Relaxed structures from a DFT study of Ga on P's site at the P core of the 90° Shockley partial in InP (F-43m)

They can include metastable forms and reference structures, such as a clean host or a free molecule. Learned potentials proposed many of the starting structures, and made any amorphous part.

The defect in the dipole's cell (GaIn288P287, charge -2), relaxed in r2SCAN:
576
Lattice="20.4103 -20.5032 0.021 22.9027 20.5032 -0.0398 0 0 16.707" pbc="T T T"
P 11.415 -10.664 0.022
P 21.134 -7.265 0.003
In 8.948 -6.364 0.015
In 23.545 -6.4 0
In 30.717 -6.406 0.01
P 37.692 -3.933 0.002
P 8.849 -3.809 0.015
P 23.688 -3.842 -0.003
In 3.958 -2.976 0.006
In 18.93 -2.989 -0.005
In 1.104 0.426 0.003
In 8.181 0.406 0.034
P 36.879 2.938 -0.004
P 22.078 2.986 -0.015
In 17.381 3.897 -0.007
In 39.282 3.85 -0.023
P 17.444 6.439 0.002
P 24.604 6.416 -0.011
P 31.875 6.374 0.037
In 34.303 7.248 -0.012
In 19.835 7.281 -0.008
In 27.029 7.259 -0.008
P 12.648 9.786 -0.016
P 19.841 9.831 0
P 27.054 9.825 -0.009
In 15.045 10.617 0.035
In 22.236 10.693 -0.012
In 29.472 10.686 0.002
P 22.179 13.251 -0.017
P 29.437 13.251 -0.017
In 17.384 14.028 -0.002
In 24.583 14.105 -0.023
In 19.632 17.491 -0.025
P 3.531 -0.439 0.068
In 31.871 3.785 0.079
P 15.009 13.155 0.093
In 33.218 -3.053 0.235
In 14.541 0.592 0.193
P 34.016 -0.601 0.953
In 12.052 0.595 1.46
P 36.076 -0.633 1.809
P 12.751 -3.718 1.928
In 12.67 -6.296 2.029
P 30.045 -0.485 1.994
In 25.355 0.445 2.004
P 11.425 3.037 2.012
In 6.755 3.898 2.031
In 13.788 3.939 2.045
In 9.067 7.285 2.028
P 17.626 -17.506 2.095
In 20.033 -16.648 2.098
P 19.915 -14.093 2.094
P 27.085 -14.059 2.066
In 15.022 -13.272 2.097
In 22.321 -13.239 2.091
P 15.034 -10.688 2.093
P 22.29 -10.683 2.088
P 29.452 -10.678 2.075
In 31.863 -9.89 2.084
In 10.213 -9.761 2.114
In 17.46 -9.827 2.095
In 24.69 -9.817 2.087
P 31.847 -7.356 2.086
P 17.515 -7.259 2.099
P 24.727 -7.264 2.084
P 10.229 -7.172 2.102
In 19.942 -6.407 2.093
In 27.131 -6.413 2.079
P 27.238 -3.859 2.069
P 5.219 -3.811 2.105
P 20.094 -3.847 2.098
In 36.526 -3.154 2.119
In 22.521 -2.971 2.081
In 29.643 -3.029 2.074
In 7.643 -2.911 2.14
In 15.279 -2.929 2.057
P 15.902 -0.443 2.114
P 22.917 -0.428 2.068
In 4.781 0.432 2.132
In 18.276 0.421 2.104
In 40.865 0.448 2.057
P 4.391 2.979 2.071
P 18.511 2.977 2.079
P 25.708 2.993 2.064
In 35.533 3.706 2.078
In 20.906 3.85 2.078
In 28.173 3.819 2.062
P 35.504 6.314 2.067
P 21.008 6.408 2.081
P 28.241 6.394 2.081
P 13.842 6.471 2.08
In 30.675 7.245 2.126
In 16.249 7.257 2.093
In 23.41 7.277 2.078
P 16.249 9.798 2.118
P 23.437 9.838 2.079
P 30.702 9.831 2.094
In 18.636 10.661 2.092
In 25.847 10.696 2.077
P 18.586 13.21 2.095
P 25.809 13.26 2.07
In 20.968 14.084 2.078
In 28.223 14.132 2.073
P 20.84 16.639 2.063
In 23.223 17.509 2.053
P 22.857 20.057 2.056
In 34.229 -6.526 2.216
P 33.024 2.883 2.23
P 7.235 -0.374 2.253
P 34.164 -3.992 2.385
In 32.366 0.395 2.639
P 12.315 -0.418 3.851
In 28.84 0.419 4.035
In 37.112 0.423 4.017
In 11.641 -2.883 4.086
P 26.442 -0.435 4.13
P 39.592 -0.438 4.077
P 14.925 2.969 4.117
P 7.876 3.106 4.142
In 39.284 3.837 4.134
In 10.267 3.941 4.111
P 10.258 6.481 4.118
P 24.439 16.648 4.146
In 19.64 17.524 4.142
P 21.23 -17.517 4.185
In 23.628 -16.658 4.185
P 16.276 -14.103 4.18
P 23.51 -14.104 4.18
In 18.695 -13.247 4.179
In 25.904 -13.247 4.172
P 11.418 -10.679 4.193
P 18.678 -10.686 4.177
P 25.858 -10.696 4.173
In 28.256 -9.865 4.168
In 13.83 -9.77 4.171
In 21.093 -9.83 4.175
P 21.144 -7.272 4.173
P 28.253 -7.326 4.173
P 13.858 -7.183 4.151
In 30.668 -6.582 4.182
In 16.309 -6.367 4.183
In 23.552 -6.4 4.17
In 9.028 -6.232 4.192
P 30.64 -4.062 4.161
P 37.712 -3.916 4.221
P 16.427 -3.804 4.189
P 23.692 -3.846 4.165
P 9.063 -3.626 4.198
In 3.937 -2.988 4.186
In 18.896 -2.968 4.179
In 26.104 -2.983 4.156
P 3.543 -0.445 4.179
P 19.346 -0.436 4.237
In 1.14 0.435 4.161
In 14.712 0.398 4.189
In 21.773 0.437 4.182
P 29.355 2.947 4.18
P 22.087 2.988 4.165
P 36.852 2.97 4.151
In 17.316 3.823 4.16
In 24.509 3.858 4.153
P 17.414 6.38 4.177
P 24.615 6.423 4.163
P 31.875 6.353 4.234
In 19.808 7.246 4.17
In 34.306 7.232 4.16
In 12.656 7.291 4.166
In 27.037 7.28 4.164
P 12.642 9.827 4.171
P 19.831 9.801 4.175
P 27.078 9.853 4.163
In 15.051 10.618 4.209
In 22.224 10.675 4.169
In 29.497 10.745 4.168
P 22.175 13.232 4.165
P 29.505 13.326 4.156
In 17.395 14.037 4.193
In 24.575 14.092 4.158
In 31.854 3.764 4.317
P 15.025 13.154 4.262
In 8.359 0.589 4.381
In 32.933 -3.122 4.473
P 32.249 -0.634 5.125
In 10.844 0.589 5.651
P 30.173 -0.628 5.957
P 36.13 -0.499 6.148
In 29.596 -3.124 6.247
In 40.825 0.433 6.165
In 25.356 0.457 6.246
P 11.432 3.036 6.174
In 20.893 3.839 6.249
In 28.139 3.846 6.25
In 13.823 3.855 6.221
P 13.837 6.41 6.235
In 9.069 7.28 6.22
P 25.802 13.243 6.245
In 28.214 14.109 6.241
P 20.838 16.65 6.234
In 23.222 17.522 6.233
P 22.858 20.073 6.204
P 17.603 -17.515 6.266
In 20.017 -16.661 6.27
P 19.904 -14.102 6.27
P 27.084 -14.065 6.274
In 15.067 -13.225 6.269
In 22.312 -13.249 6.268
P 15.052 -10.655 6.256
P 22.28 -10.691 6.267
P 29.452 -10.679 6.26
In 31.858 -9.871 6.286
In 10.215 -9.761 6.277
In 17.478 -9.815 6.264
In 24.68 -9.826 6.259
P 17.53 -7.255 6.255
P 24.712 -7.274 6.262
P 31.845 -7.336 6.297
P 10.229 -7.173 6.276
In 19.956 -6.405 6.26
In 27.117 -6.443 6.266
In 12.669 -6.297 6.262
P 20.106 -3.85 6.253
P 27.195 -3.892 6.261
P 5.2 -3.841 6.265
P 12.738 -3.713 6.268
In 22.533 -2.977 6.255
In 36.499 -3.047 6.282
In 7.611 -2.919 6.265
In 15.245 -2.913 6.299
P 6.992 -0.431 6.316
P 22.944 -0.438 6.258
In 4.625 0.427 6.302
In 18.108 0.429 6.308
P 4.383 2.984 6.26
P 18.485 2.973 6.255
P 25.691 3.005 6.251
In 35.634 3.836 6.278
In 6.756 3.889 6.258
P 21.001 6.4 6.258
P 28.233 6.414 6.258
P 35.554 6.404 6.253
In 16.234 7.238 6.265
In 23.406 7.266 6.252
In 30.659 7.284 6.289
P 16.246 9.783 6.288
P 23.434 9.827 6.256
P 30.696 9.858 6.26
In 18.636 10.643 6.266
In 25.845 10.682 6.252
P 18.596 13.192 6.27
In 20.971 14.092 6.251
In 34.236 -6.517 6.365
P 15.648 -0.377 6.415
P 33.218 2.936 6.41
P 34.181 -3.977 6.485
In 33.836 0.449 6.837
P 10.573 -0.435 8.028
In 29.138 0.412 8.232
In 37.344 0.4 8.195
In 25.895 -13.2 8.347
P 25.875 -10.653 8.349
In 28.28 -9.815 8.346
P 13.894 -7.224 8.326
In 16.335 -6.394 8.348
P 16.483 -3.841 8.343
P 23.696 -3.838 8.347
In 18.93 -2.988 8.347
In 26.11 -2.956 8.349
In 11.268 -2.902 8.26
P 19.354 -0.454 8.341
P 39.741 -0.453 8.29
P 26.627 -0.429 8.257
In 21.758 0.44 8.323
P 7.933 2.981 8.323
P 22.075 2.989 8.341
P 29.403 2.97 8.305
P 15.002 3.104 8.334
In 10.293 3.892 8.274
In 17.379 3.897 8.348
In 24.498 3.862 8.341
In 39.285 3.851 8.327
P 10.255 6.437 8.299
P 24.603 6.42 8.345
In 12.657 7.246 8.323
In 19.835 7.28 8.349
In 34.306 7.262 8.344
P 12.648 9.784 8.336
P 27.054 9.827 8.346
In 22.237 10.693 8.345
P 22.182 13.25 8.342
P 29.438 13.253 8.338
In 17.386 14.026 8.35
In 24.585 14.104 8.335
P 24.455 16.661 8.32
In 19.631 17.494 8.326
P 21.217 -17.52 8.361
In 23.613 -16.657 8.364
P 16.281 -14.088 8.362
P 23.512 -14.098 8.357
In 18.699 -13.238 8.36
P 11.417 -10.654 8.372
P 18.676 -10.676 8.357
In 13.843 -9.795 8.351
In 21.091 -9.823 8.355
P 21.138 -7.263 8.354
P 28.306 -7.265 8.356
In 8.949 -6.363 8.369
In 23.55 -6.397 8.353
In 30.71 -6.425 8.381
P 30.778 -3.868 8.372
P 37.691 -3.931 8.356
P 8.85 -3.808 8.369
In 3.962 -2.977 8.363
P 3.535 -0.439 8.424
In 1.109 0.428 8.365
In 8.185 0.407 8.389
P 36.878 2.943 8.351
In 31.879 3.816 8.44
P 17.443 6.439 8.356
P 31.877 6.396 8.367
In 27.028 7.262 8.352
P 19.842 9.829 8.359
In 15.046 10.615 8.374
In 29.472 10.689 8.358
P 15.009 13.154 8.425
In 14.541 0.593 8.549
In 33.179 -3.064 8.653
P 33.895 -0.587 9.263
In 12.053 0.596 9.816
P 35.976 -0.635 10.104
P 12.752 -3.715 10.281
In 25.372 0.443 10.336
P 17.62 -17.506 10.447
P 19.912 -14.095 10.446
P 27.081 -14.065 10.419
In 22.317 -13.242 10.444
P 15.042 -10.672 10.446
P 22.286 -10.686 10.44
P 29.446 -10.69 10.428
In 31.856 -9.903 10.439
In 17.468 -9.819 10.448
In 24.685 -9.821 10.441
P 31.837 -7.376 10.448
P 24.72 -7.269 10.438
In 19.946 -6.404 10.445
In 27.123 -6.417 10.442
In 12.672 -6.293 10.382
P 27.232 -3.866 10.429
P 20.096 -3.845 10.448
In 22.524 -2.969 10.431
In 15.28 -2.928 10.41
P 30.106 -0.507 10.355
P 22.927 -0.428 10.404
In 40.837 0.444 10.405
P 4.39 2.976 10.426
P 11.424 3.038 10.366
P 18.51 2.979 10.435
P 25.72 2.992 10.411
In 20.905 3.85 10.436
In 28.191 3.812 10.429
In 35.526 3.755 10.424
In 6.753 3.894 10.385
In 13.787 3.94 10.399
P 21.008 6.408 10.438
P 28.25 6.39 10.43
P 35.522 6.354 10.419
P 13.841 6.472 10.434
In 9.064 7.277 10.381
In 16.247 7.26 10.445
In 23.411 7.277 10.437
P 23.438 9.838 10.436
P 30.706 9.83 10.445
In 18.632 10.664 10.446
In 25.849 10.696 10.435
P 18.58 13.213 10.45
P 25.811 13.259 10.427
In 20.963 14.088 10.431
In 28.225 14.13 10.43
P 20.833 16.643 10.417
In 23.218 17.511 10.406
P 22.837 20.057 10.403
In 20.027 -16.65 10.451
In 15.036 -13.251 10.453
In 10.214 -9.757 10.468
P 17.519 -7.253 10.451
P 10.23 -7.169 10.455
P 5.221 -3.813 10.462
In 36.484 -3.153 10.455
In 29.638 -3.028 10.476
In 7.644 -2.913 10.495
P 15.903 -0.442 10.468
In 4.783 0.43 10.488
In 18.277 0.423 10.459
P 33.058 2.949 10.529
In 30.685 7.243 10.48
P 16.245 9.802 10.465
In 34.224 -6.561 10.557
P 7.238 -0.375 10.607
P 34.16 -4.052 10.739
In 32.44 0.464 11.157
P 12.316 -0.418 12.207
In 11.643 -2.882 12.441
P 39.547 -0.434 12.414
In 28.842 0.393 12.383
In 37.037 0.418 12.373
P 21.224 -17.521 12.537
In 23.622 -16.664 12.538
P 16.276 -14.105 12.534
P 23.502 -14.111 12.533
In 18.693 -13.251 12.533
In 25.897 -13.258 12.525
P 11.422 -10.667 12.547
P 18.677 -10.688 12.531
P 25.846 -10.711 12.527
In 28.245 -9.884 12.522
In 13.834 -9.761 12.525
In 21.091 -9.833 12.529
P 28.234 -7.354 12.528
P 21.139 -7.275 12.527
P 13.86 -7.176 12.504
In 30.642 -6.584 12.538
In 16.312 -6.363 12.535
In 23.545 -6.404 12.524
In 9.029 -6.233 12.547
P 30.665 -4.092 12.523
P 23.683 -3.851 12.516
P 16.43 -3.8 12.542
In 3.933 -2.989 12.539
In 18.9 -2.967 12.53
In 26.094 -2.985 12.513
P 3.535 -0.447 12.529
P 26.424 -0.441 12.459
In 1.128 0.431 12.508
In 14.714 0.399 12.545
In 21.789 0.433 12.528
P 29.386 2.934 12.526
P 14.924 2.97 12.472
P 22.094 2.985 12.516
P 36.833 2.977 12.495
P 7.875 3.104 12.496
In 17.315 3.827 12.515
In 24.52 3.848 12.505
In 39.267 3.83 12.486
In 10.266 3.938 12.466
P 17.41 6.385 12.531
P 24.622 6.416 12.516
P 10.256 6.478 12.472
In 19.805 7.248 12.525
In 34.307 7.244 12.516
In 12.654 7.288 12.521
In 27.046 7.274 12.516
P 12.64 9.822 12.527
P 19.826 9.804 12.529
P 27.082 9.848 12.516
In 22.221 10.677 12.523
In 29.503 10.736 12.525
P 22.17 13.234 12.518
P 29.508 13.319 12.511
In 17.378 14.052 12.541
In 24.571 14.093 12.511
P 24.434 16.648 12.498
In 19.619 17.531 12.489
P 37.69 -3.9 12.561
P 9.064 -3.627 12.553
P 19.357 -0.436 12.587
P 31.884 6.354 12.584
In 15.05 10.612 12.563
P 15.02 13.142 12.613
In 8.359 0.586 12.737
In 31.903 3.751 12.666
In 32.956 -3.022 12.778
Ga 32.239 -0.635 13.538
In 10.844 0.588 14.006
P 30.007 -0.628 14.377
P 36.157 -0.491 14.549
In 40.805 0.427 14.502
P 11.432 3.036 14.529
P 22.845 20.073 14.55
P 17.592 -17.519 14.618
In 20.007 -16.667 14.622
P 19.9 -14.107 14.625
P 27.082 -14.069 14.628
In 22.307 -13.256 14.623
In 15.075 -13.212 14.621
P 22.273 -10.698 14.622
P 29.45 -10.685 14.613
P 15.057 -10.644 14.61
In 31.854 -9.87 14.641
In 10.216 -9.763 14.634
In 17.482 -9.81 14.617
In 24.672 -9.836 14.613
P 17.531 -7.252 14.609
P 24.696 -7.287 14.617
P 31.846 -7.341 14.645
P 10.23 -7.174 14.632
In 27.1 -6.457 14.616
In 19.956 -6.404 14.614
In 12.67 -6.297 14.617
P 20.104 -3.85 14.607
P 27.176 -3.918 14.612
P 5.199 -3.843 14.617
P 12.739 -3.713 14.623
In 29.569 -3.112 14.569
In 22.531 -2.978 14.608
In 36.483 -3.037 14.638
In 7.609 -2.92 14.618
P 22.948 -0.441 14.612
In 25.366 0.448 14.589
P 4.38 2.982 14.613
P 18.487 2.974 14.607
P 25.705 2.997 14.601
In 20.897 3.836 14.6
In 28.16 3.838 14.584
In 6.754 3.886 14.612
In 13.823 3.856 14.576
In 35.629 3.857 14.633
P 13.836 6.41 14.591
P 21.003 6.398 14.609
P 28.24 6.409 14.61
P 35.568 6.426 14.605
In 16.232 7.242 14.622
In 9.067 7.276 14.574
In 23.409 7.263 14.601
In 30.672 7.265 14.646
P 16.241 9.787 14.649
P 23.434 9.825 14.607
P 30.701 9.845 14.619
In 18.63 10.65 14.617
In 25.846 10.68 14.603
P 18.586 13.199 14.618
P 25.8 13.241 14.596
In 20.961 14.096 14.601
In 28.213 14.106 14.593
P 20.827 16.654 14.579
In 23.212 17.523 14.582
In 34.242 -6.527 14.727
In 15.247 -2.913 14.653
P 6.988 -0.433 14.669
In 4.62 0.424 14.652
In 18.117 0.429 14.66
P 34.185 -4.013 14.798
P 15.655 -0.377 14.769
P 33.242 2.971 14.784
In 33.803 0.411 15.228
P 10.57 -0.436 16.382
In 29.07 0.41 16.523
In 11.268 -2.903 16.614
P 26.581 -0.431 16.645
In 37.386 0.402 16.559
In 10.293 3.893 16.628
P 21.215 -17.521 16.712
In 23.611 -16.658 16.716
P 16.281 -14.089 16.715
P 23.512 -14.099 16.711
In 18.698 -13.24 16.716
In 25.896 -13.199 16.7
P 18.675 -10.677 16.712
P 25.877 -10.652 16.702
In 13.84 -9.8 16.705
In 21.089 -9.825 16.71
In 28.283 -9.81 16.697
P 28.313 -7.26 16.703
P 13.892 -7.228 16.681
In 16.333 -6.396 16.703
P 16.482 -3.843 16.698
P 30.798 -3.849 16.698
In 26.1 -2.962 16.69
P 19.359 -0.455 16.695
P 39.777 -0.455 16.656
In 21.766 0.437 16.678
P 7.932 2.981 16.677
P 29.388 2.964 16.668
P 15.004 3.103 16.687
In 24.503 3.856 16.686
P 10.255 6.438 16.655
In 12.657 7.248 16.678
P 24.452 16.661 16.669
